Simulation summary

According to r2SCAN+rVV10, K adatom on free-standing h-BN monolayer with one 90°-rotated bond (Stone-Wales defect) (activated state for permeation through the membrane) (remark: the atom heals the defect) has a distortion energy of the sheet of 5.75 eV.
According to r2SCAN+rVV10//rev-vdW-DF2, the reaction Cu(iPr-amd)* → Cu(CH3CH(CH2)NC(CH3)NCH(CH3)CH3)* + H* on Al-terminated θ-CuAl2(001) precovered with 15.9 Al per nm² (1.83 nm² cell, iPr-amd: N,N'-diisopropylacetamidinate) (remark: the same calculation in rev-vdW-DF2 missed its lab check on clean surfaces' barriers) has an energy barrier for the surface reaction from the adsorbed initial state of 1.94 eV and a transition-state level on the energy profile, with the gas-phase reactant as zero of -3.24 eV.
At the DFT (r2SCAN) level, a Si dangling-bond centre with three Si neighbours near the interface of SiO₂ and Si₀.₇₅Ge₀.₂₅(001) strained to Si (0.8 Å into the Si0.75Ge0.25 from interface 2, total charge 0, reaction: Si• + HF → Si-F + H) (remark: one path at one site in one model; the released atom ends up bonded, not free; the products have a lower arrangement; not checked against measurements) shows a backward barrier of 1.41 eV and a reaction energy, ΔE of -0.37 eV.
According to r2SCAN + SOC, BiPtSe [P213] (r2SCAN structure) has a ρ₀λ figure of merit in the constant-mean-free-path approximation of 21.8 ×10⁻¹⁶ Ω m².
At the r2SCAN + SOC + Boltzmann transport with a constant relaxation time level, Nb2CS2 [R-3m] (r2SCAN structure) (remark: the same calculation in r2SCAN missed its lab check on Hall coefficients for a constant mean free path; without dispersion, so weakly bound layers or chains may lie too far apart; the mean Hall coefficient's sign depends on the scattering that is assumed; so anisotropic that a polycrystal's value can lie far from the mean) shows a 295 K ordinary Hall coeff. (low field, B along a, − for electrons, + for holes) of 1.66 ×10⁻¹⁰ m³/C, a normal Hall coefficient at 295 K in a weak magnetic field parallel to c (negative for n-type conduction) of -2.63 ×10⁻¹⁰ m³/C and a direction-averaged ordinary low-field Hall coefficient R_H at 295 K (negative for electrons) of 0.231 ×10⁻¹⁰ m³/C.
According to ωB97M-V//r2SCAN+rVV10, the reaction Mg* + 2 Cl* + NMe3(g) → Mg vacancy + MgCl2(NMe3)(g) at a top Mg atom (originally bonded to 5 Cl) on (101̄4) surface of MgCl₂ (simulation cell with a 1.56 nm² cross-section parallel to the surface) (remark: not checked against measurements) has an overall reaction energy, normalized per atom removed of 2.00 eV.
According to LAK on r2SCAN geometries, an O atom (bonded to 3 In; 3.37 Å from the defect) at an O vacancy holding one H (charge +1; as H on metal; the missing O was bonded to 3 In; nearest metals In at 2.0 Å, In at 2.2 Å, In at 2.3 Å, Ga at 3.2 Å and Zn at 3.6 Å) in low-density non-crystalline InGaZnO₄ (mass density 4.75 g/cm³) (remark: such values missed their lab check; a learned potential made the glass) has a ¹⁷O quadrupole coupling constant (C_Q) of 5.19 MHz.
At the PBEsol on rescaled r2SCAN geometries level, a free-standing 1.75 nm thick (100) film of CoSi [P2₁3] (32 atomic layers, both surfaces Co/Si-terminated and cut 1.32 Å above the next Co/Si plane, T = 300 K, transport along the higher-conductivity in-plane <100> direction) (remark: not checked against measurements; functionals differ widely on its moments) shows a G_ball/W of 4.62 G₀/nm, an area-normalized ballistic conductance of 0.204 ×10¹⁵ S/m², a ballistic conductance per unit area relative to bulk of 2.70, a σ/σ_bulk in the constant relaxation time approximation with τ = τ_bulk of 2.03 and a percentage of ballistic conductance carried by majority-spin electrons of 46 %.
According to DFT (r2SCAN), an ordered alloy with Ga on 1 of 16 Si sites in Si [Fd3̄m] (cell formula Si₁₅Ga, SG F4̄3m, charge 0, tensile axis [111], other σ_ij = 0) has a true tensile stress at 1% strain of 1.36 GPa, a true tensile stress at 2.5% strain of 3.55 GPa, a true tensile stress at 5% strain of 7.37 GPa, a true tensile stress at 7.5% strain of 11.2 GPa, a true tensile stress at 10% strain of 14.6 GPa and a true tensile stress at 12.5% strain of 17.5 GPa.
According to ωB97M-V//ωB97X-D3(BJ), the gas-phase dissociative ionization e⁻ + Ru(dmae)2 → Ru(dmae) + dmae⁺ (rearranged) + 2 e⁻ (dmae: 2-dimethylaminoethoxo) (remark: not checked against measurements; a ground state's spin is unsure) has a thermodynamic threshold energy at 0 K of 9.98 eV.
At the r2SCAN + T-matrix and Boltzmann transport level, Sb on Al's site in wurtzite AlN [P63mc] (charge -2, no free-carrier scattering, 1e20 defects/cm³) (remark: this method missed its lab check on dopants that give free carriers) shows an average mass-only phonon-defect scattering rate at 2 THz of 2.0 ns⁻¹, an average mass-only phonon-defect scattering rate at 3 THz of 18 ns⁻¹, an average mass-only phonon-defect scattering rate at 4 THz of 170 ns⁻¹, an average mass-only phonon-defect scattering rate at 6 THz of 140 ns⁻¹, an average mass-only phonon-defect scattering rate at 8 THz of 58 ns⁻¹ and an average mass-only phonon-defect scattering rate at 12 THz of 70 ns⁻¹.
According to PBE0-D3(BJ)//ωB97X-D3(BJ), the gas-phase dissociative ionization e⁻ + InCl2(PH3) → InCl(PH3)⁺ + Cl + 2 e⁻ (remark: not checked against measurements) has a thermodynamic threshold energy at 0 K of 10.35 eV.